DFT results

MgO (Fm-3m), vacancy on the Mg sublattice complexed with Al substituting for Mg (V_Mg–Al_Mg), charge +1, spin 1, about C2v symmetry, nucleus: Al with 6 O at 1.91 to 2.05 Å, part of the defect, 3.58 Å from the atom with the most spin / DD-PBE0 on HSE06 geometries / quadrupole coupling constant C_Q(²⁷Al) -1.80 MHz / spin density integrated over the atom's Voronoi cell -0.001 electrons
wurtzite AlN, Tc substituting for Al (Tc_Al), charge +1, spin 1/2, about Cs symmetry, nucleus: Al with 4 N at 1.86 to 1.95 Å, 2.93 Å from the atom with the most spin / DD-PBE0 on HSE06 geometries / quadrupole coupling constant C_Q(²⁷Al) 8.19 MHz / spin density integrated over the atom's Voronoi cell 0.010 electrons
α-Al2O3 (R-3c), C on O's site next to Si on Al's site, charge +1, spin 1, about C1 symmetry, nucleus: Al with 5 O at 1.81 to 1.99 Å and 1 C at 2.18 Å, 2.18 Å from the atom with the most spin / HSE06 / quadrupole coupling constant C_Q(²⁷Al) 4.44 MHz / η_Q 0.70 / spin density integrated over the atom's Voronoi cell 0.071 electrons / s contribution to the site's PAW-sphere spin magnetisation 0.007 electrons / local p-channel spin population (PAW-sphere projection) 0.021 electrons / d-projected spin magnetization within the atom's PAW sphere 0.016 electrons
sinoite (Si2N2O), Al substituting for Si complexed with Al substituting for Si (Al_Si–Al_Si), charge +1, spin 3/2, about C1 symmetry, nucleus: Al with 1 O at 1.68 Å and 3 N at 1.80 to 1.90 Å, part of the defect, 1.86 Å from the atom with the most spin / HSE06 (remark: the sign means little, as η is near 1) / quadrupole coupling constant C_Q(²⁷Al) -10.6 MHz / η_Q 0.95
ZrSiO4 (I41/amd), vacancy on the O sublattice complexed with Al substituting for Si (V_O–Al_Si), charge 0, spin 1/2, about Cs symmetry, nucleus: Al with 3 O at 1.71 to 1.72 Å, part of the defect and with the most spin / DD-PBE0 on HSE06 geometries / quadrupole coupling constant C_Q(²⁷Al) 14.5 MHz / spin density integrated over the atom's Voronoi cell 0.395 electrons
diamond (C), Al at a substitutional site complexed with Al at a substitutional site (Al_C–Al_C), charge +1, spin 1/2, about Cs symmetry, nucleus: Al with 9 C at 1.78 to 2.13 Å and 1 Al at 2.19 Å, part of the defect, 3.56 Å from the atom with the most spin / r2SCAN on HSE06 geometries / quadrupole coupling constant C_Q(²⁷Al) 8.79 MHz / spin density integrated over the atom's Voronoi cell 0.004 electrons
cubic Y2O3, H at an interstitial site complexed with Al substituting for Y (H_i–Al_Y), charge 0, spin 1/2, on the Y site with 6 O at a mean 2.28 Å, about C1 symmetry, nucleus: Al with 4 O at 1.85 to 1.89 Å, part of the defect, 4.0 Å from the atom with the most spin / DD-PBE0 on HSE06 geometries (remark: this charge is never the stable one) / quadrupole coupling constant C_Q(²⁷Al) -3.45 MHz / spin density integrated over the atom's Voronoi cell 0.000 electrons
h-BN, B-on-N antisite complexed with Al substituting for B (B_N–Al_B), at the measured lattice, charge +1, spin 1/2, about Cs symmetry, nucleus: Al with 3 N at 1.77 to 1.99 Å, part of the defect, 2.19 Å from the atom with the most spin / HSE06 (remark: the sign means little, as η is near 1) / quadrupole coupling constant C_Q(²⁷Al) 15.8 MHz / η_Q 0.90